Calculated properties

At the rev-vdW-DF2 level, the reaction Ta((CH3)3CN)(N(CH3)2)N* → Ta((CH3)3CN)N* + N(CH3)2* on N-terminated ε-TaN(10-11) shows a r(Ta···N) of the scissile bond in the transition structure of 2.85 Å, a ν‡ (magnitude of the imaginary frequency, fixed slab) of 114 cm⁻¹, a Bader charge on the adsorbate in the transition state (net) of -0.90 e and a change in forward activation energy on including zero-point energy of -0.03 eV.